First-principles data

Calculations on 1T-palladium diselenide with r²SCAN+rVV10 yield a length of lattice vector a of 3.747 Å and a c lattice constant of 4.918 Å.

Calculations on chlorine incorporated on the iodine sublattice (Cl$_{\mathrm{I}}$) (site 1 of 2) in Na$_{2}$SrSnI$_{6}$ [R3, rhombohedral] (sublattice concentration 1/18) with hybrid DFT (HSE06) yield a calculated widest gap in the density of states around E$_{F}$ of 3.707 eV and a calculated gap between the highest occupied and lowest unoccupied levels of 3.707 eV.

With r²SCAN+D3(BJ)-ATM, we obtain for a Na$_{2}$Li$_{2}$SrP$_{2}$(11-20) slab [R-3m, rhombohedral] (4.4 Å slab) a surface formation energy of 0.72 J/m2.

With DFT (PBEsol), we obtain for a Ta$_{8}$Pt(100) slab [I4/mmm, tetragonal] (14.4 Å slab) a WF of 4.09 eV.

With DFT (r2SCAN), we obtain for a (001)-oriented film of Au$_{2}$Ag$_{8}$Zn (about 12 Å thick, orientation given in the ordered crystal's axes, with copper in place of the outermost silver) a DOS near E$_{F}$ (about ±0.2 eV) of 0.259 states/eV per atom.

With DFT (PBEsol), we obtain for a neutral vacant germanium site (Va$_{\mathrm{Ge}}$) (site 3 of 7) in SnGe$_{13}$ [Imm2, orthorhombic] (28-site supercell) (remark: doubtful: a label or description may not fit the structure that was computed) a DOS near E$_{F}$ (about ±0.4 eV) of 0.229 states/eV per atom.

With DFT (PBEsol), we obtain for gadolinium incorporated on the lanthanum sublattice (Gd$_{\mathrm{La}}$) in m-lanthanum niobate (sublattice concentration 1/4) a length of lattice vector a of 7.202 Å, a cell length b of 11.32 Å, a c lattice constant of 5.139 Å, a mean distance between the dopant and its 8 nearest neighbours of 2.409 Å and a relative change in volume per atom of -2.144 %.

With DFT (PBEsol), we obtain for titanium incorporated on the zirconium sublattice (Ti$_{\mathrm{Zr}}$) in Sc$_{2}$ZrAl$_{6}$ [P6/mmm, hexagonal] (sublattice concentration 1/6) a DOS near E$_{F}$ (about ±0.4 eV) of 0.397 states/eV per atom.

Calculations on hydrogen incorporated on the oxygen sublattice (H$_{\mathrm{O}}$) in AgNCO [P2$_{1}$/m, monoclinic] (sublattice concentration 1/8) with DD-PBE0 yield a calculated widest gap in the density of states around E$_{F}$ of 3.130 eV, a calculated gap between the highest occupied and lowest unoccupied levels of 2.378 eV, a net spin magnetization integrated over the cell of 1 Bohr magnetons and a maximum site-projected spin moment of 0.314 Bohr magnetons.

Calculations on gallium incorporated on the copper sublattice (Ga$_{\mathrm{Cu}}$) (site 2 of 2) in Cu$_{3}$SbS$_{4}$ [Pmn2$_{1}$, orthorhombic] (sublattice concentration 1/12) with hybrid DFT (HSE06) yield a substitutional energy of -0.28 eV.

With DFT (r2SCAN), we obtain for double perovskite La$_{2}$FeCoO$_{6}$ [R-3, rhombohedral] (remark: doubtful) an electron effective mass of 1.04 mₑ.

With rVV10, we obtain for arsenic incorporated on the selenium sublattice (As$_{\mathrm{Se}}$) (site 3 of 3) in Ge$_{2}$SSe$_{3}$ [Cm, monoclinic] (As doping level: 5.56%) a net spin magnetization integrated over the cell of 1 Bohr magnetons and a maximum site-projected spin moment of 0.373 Bohr magnetons.

Calculations on Al substituting for Ni (site 3 of 3) in Ba6Ni5O15 [R32] (1 in 5) with DFT (r2SCAN) yield a net spin magnetization integrated over the cell of 3.001 Bohr magnetons and a maximum site-projected spin moment of 1.795 Bohr magnetons.

Calculations on YRuAl$_{11}$ [C2/m, monoclinic] with DFT (PBEsol) yield a DOS near E$_{F}$ (about ±0.4 eV) of 0.420 states/eV per atom.

Calculations on manganese incorporated on the vanadium sublattice (Mn$_{\mathrm{V}}$) in Ta$_{2}$VFe$_{3}$ [R-3m, rhombohedral] (sublattice concentration 1/4) with DFT (r2SCAN) (remark: doubtful) yield a DOS near E$_{F}$ (about ±0.4 eV) of 0.821 states/eV per atom, a spin polarisation of the electronic states near the Fermi level of 20.54 %, a net spin magnetization integrated over the cell of 24.71 Bohr magnetons and a maximum site-projected spin moment of 2.584 Bohr magnetons.

With DFT (r2SCAN), we obtain for a neutral H interstitial in Mn2NiGe [P4/mmm] (32-atom cell, from the pure elements) a formation energy E$_{f}$ of -0.03 eV.

Calculations on a Mn$_{2}$TiSe$_{4}$(010) slab [Cm, monoclinic] (3.5 Å slab) with DFT (r2SCAN) yield an ionisation energy of 5.85 eV.

With DFT (r2SCAN), we obtain for PdCoGe [P-62m] (remark: not the ground state; doubtful: the cell's symmetry or starting geometry may have kept it from a lower structure) a length of lattice vector a of 6.894 Å and a c lattice constant of 3.013 Å.

Calculations on the (010) surface of InGaSb2 [Pmn21] (18.0 Å film) with DFT (PBEsol) yield an E$_{vac}$ − E$_{CBM}$ of 4.17 eV.

With DFT (PBEsol), we obtain for a neutral vacant tantalum site (Va$_{\mathrm{Ta}}$) (site 2 of 3) in Ta$_{3}$WC$_{3}$ [R3m, rhombohedral] (28-atom simulation cell, with respect to the elemental phases) a formation energy E$_{f}$ of 4.30 eV.

With hybrid DFT (HSE06), we obtain for HfZr$_{3}$Mn$_{4}$Rh$_{4}$Ge$_{4}$ [P-43m, cubic] an atomic volume of 14.5 Å3/atom.

Calculations on Ag$_{2}$Zn$_{2}$Sn [P4/mbm, tetragonal] with DFT (PBEsol) yield a formation energy per atom of 0.02 eV/atom.

Calculations on NbRh$_{2}$Pt [P4/mmm, tetragonal] with mBEEF yield a DOS near E$_{F}$ (about ±0.4 eV) of 0.549 states/eV per atom.

Calculations on an AuBi(110) slab [Fm-3m, cubic] (14.4 Å slab) with hybrid DFT (HSE06) yield a WF of 4.43 eV.

Calculations on a Sr$_{2}$AgAl(010) slab [P2$_{1}$/m, monoclinic] (7.0 Å slab) with DFT (r2SCAN) yield a calculated band gap E$_{g}$ of 0.00 eV.

With BLYP, we obtain for Ru substituting for Cu in SrCuO2 [Cmcm] (1 in 8) (remark: doubtful: it includes the strain energy of another functional's geometry) a substitutional energy of 0.50 eV.

Calculations on ruthenium incorporated on the iridium sublattice (Ru$_{\mathrm{Ir}}$) in Mn$_{2}$IrRhCo$_{2}$Al$_{2}$ [P-4m2, tetragonal] (sublattice concentration 1/4) with DFT (r2SCAN) yield a substitutional energy of 0.94 eV.

With DFT (r2SCAN), we obtain for BaCu$_{2}$PdO$_{4}$ [Ama2, orthorhombic] (remark: doubtful: the cell and its end members may not have kept one structure) an alloy formation enthalpy from the Pm-3n parent compounds BaCu$_{3}$O$_{4}$ and BaPd$_{3}$O$_{4}$ of -14.34 meV per atom.

With DFT (PBEsol), we obtain for a Ti$_{5}$Mn$_{4}$Co(110) slab [P4/mmm, tetragonal] (4.2 Å slab) a net magnetization of 0.60 μB/atom.

With DFT (PBEsol), we obtain for Fr$_{4}$NaAg$_{3}$S$_{4}$ [C2/m, monoclinic] a hole conductivity effective mass (directional harmonic mean) of 1.092 mₑ, a G$_{H}$ of 5.98 GPa, an aggregate Young's modulus Y (VRH) of 15.77 GPa, an alloy formation enthalpy from the Cmcm parent compounds FrAgS and FrNaS of -1.385 meV per atom, a VRH Poisson's ratio of 0.320 and an aggregate compressional wave velocity V$_{P}$ of 2.014 km/s.

With HISS, we obtain for an OsGa$_{2}$(001) slab [Fddd, orthorhombic] (4.3 Å slab) a calculated band gap E$_{g}$ of 0.00 eV.

Calculations on In substituting for Pd in TiPdNi4 [F-43m] (1 in 4) with AM05 (remark: doubtful: it includes the strain energy of another functional's geometry) yield a substitutional energy of -0.43 eV.